Simulation summary

r²SCAN+D3(BJ) predicts that a free-standing 2D crystal of Hf2S3Se (Pm, no. 6) (2 layers) has a cleavage energy of 0.34 J/m². r²SCAN+D3(BJ) predicts that a free-standing 2D crystal of S4TaW (Pmmn, no. 59) (1 layer) has a cleavage energy of 0.47 J/m². rVV10 predicts that a free-standing 2D crystal of ISi2Te2 (P-1, no. 2) (4 layers) has a cleavage energy of 0.27 J/m². vdW-DF-C09 predicts that a sheet of PH4I (P4/nmm) (2 layers) has a cleavage energy of 0.91 J/m². SevenNet-l3i5+D3(BJ) (machine-learned potential) gives a free-standing 2D crystal of F2O6P2Ti (P-3, no. 147) (2 layers) a cleavage energy of 0.28 J/m². DFT (LDA) predicts that a free-standing 2D crystal of HHfITe (R3m, no. 160) (3 layers) has a cleavage energy of 0.36 J/m². rVV10 predicts that a sheet of NbW4S5Se5 (Cm) (1 layer) has a cleavage energy of 0.48 J/m². r²SCAN+D3(BJ) predicts that a free-standing 2D crystal of HRhS2 (Pmn2_1, no. 31) (1 layer) has a cleavage energy of 0.39 J/m².